With PET-OMat-S (machine-learned potential), we obtain for Pt<sub>3</sub>Au<sub>4</sub> (Imm2) an arithmetic mean of the Voigt and Reuss shear moduli of 25.59 GPa, a Young's modulus E in the Hill approximation of 73.20 GPa, a Poisson's ratio ν<sub>H</sub> in the Hill approximation of 0.430, a v<sub>L</sub> (polycrystal) of 3.292 km s⁻¹, a polycrystalline transverse sound velocity of 1.151 km s⁻¹ and a θ<sub>D</sub> from elastic constants of 151.9 K.

With HSE06, we obtain for Si3C2Sn (P3m1) a compression modulus of 134 GPa.

With LDA, we obtain for Pd<sub>4</sub>Te<sub>3</sub>SeCl<sub>8</sub> (Cm) a calculated energy band gap of 0.70 eV.

Calculations on alpha-Sn (Fd-3m) (+4.5% shear strain between [001] and [110]) with rev-vdW-DF2 yield a D(E) averaged from about 0.2 eV below to about 0.2 eV above E<sub>F</sub> of 0.098 states/eV per atom, an E<sub>strain</sub> of 4.728 meV atom⁻¹ and a shearing stress (τ) of 1.015 GPa.

With MS1, we obtain for Hf<sub>4</sub>BP<sub>3</sub> (Pm-3m) (at p = 3 GPa) an average volume per atom of 16.5 Å³/atom.

With OFR2, we obtain for CuNb<sub>6</sub>AsP (P-6) (under biaxial strain of -1.2% in the (0001) plane) a D(E) averaged from about 0.2 eV below to about 0.2 eV above E<sub>F</sub> of 0.868 states/eV per atom.

Calculations on GaCoMnTi (F-43m) with r2SCAN (remark: doubtful) yield a formation energy from the elements of -0.33 eV per atom.

Calculations on Al<sub>3</sub>Co<sub>3</sub>MoNb (Pmm2) with r2SCAN yield a unit cell dimension a of 2.899 angstrom, a unit cell dimension b of 4.370 angstrom, a length of lattice vector c of 8.640 angstrom, a theoretical density of 6.776 g/cm³ and an average nearest-neighbour interatomic distance of 2.509 angstrom.

With HSE06, we obtain for Pd<sub>2</sub>Mg<sub>4</sub>YSr (Amm2) an average volume per atom of 23.5 Å³/atom.

With GFN1-xTB (tight binding), we obtain for Al<sub>7</sub>GaP<sub>2</sub>As<sub>6</sub> (Pm) (under biaxial strain of -1% in the (100) plane) an average volume per atom of 21.5 Å³/atom.

Calculations on Nb<sub>12</sub>Li<sub>7</sub>S<sub>24</sub> (P-1) with PBEsol yield a lowest q = 0 optical phonon frequency ν<sub>opt</sub> (minus sign if imaginary) of 41.15 cm-1.

Calculations on LaKI<sub>4</sub> (P4/mmm) with HSE06 (remark: doubtful: two programs disagree under PBEsol) yield a calculated lowest direct bandgap of 3.015 eV.